{"compound": "La3ScZn4", "space_group": "P4/mmm, tetragonal", "method": "r2SCAN", "width of the hyperbolic region [eV]": 0.00, "mean interband ε″ (800–2500 nm)": 43}
{"compound": "ScPtSi2", "space_group": "Cmcm, orthorhombic", "method": "r2SCAN", "enthalpy of formation [eV/atom]": -0.90}
{"compound": "YCuSnSe3", "space_group": "Cmcm, orthorhombic", "method": "r2SCAN", "calculated density [g/cm^3]": 5.92}
{"compound": "C13H14CuN2O6", "space_group": "P-1", "method": "r2SCAN+rVV10", "enthalpy of formation [eV/atom]": -0.34}
{"compound": "CsAg2IrCl8", "space_group": "P-1, triclinic", "method": "r2SCAN+rVV10", "silver site moment [μB]": 0.26, "iridium site moment [μB]": 0.39}
{"compound": "Mg6Pd10Ag", "space_group": "P-31m, trigonal", "method": "r2SCAN", "volume [Å³ per atom]": 15.9}
{"compound": "NbRhB3", "space_group": "Cmcm", "method": "r2SCAN", "unscreened Drude plasma frequency ħω_p [eV]": 4.29, "smallest eigenvalue of the unscreened plasma frequency tensor [eV]": 3.45, "energy of the lowest plasmon mode [eV]": 22.82, "solar absorptivity of the opaque material [%]": 42, "T_lum (film thickness 10 nm) [%]": 18, "width of the hyperbolic region [eV]": 0.00}
{"compound": "KCdClF2", "space_group": "P4/mmm", "method": "HSE06", "calculated minimum direct band gap [eV]": 5.71, "calculated band-gap energy (incl. SOC) [eV]": 4.62}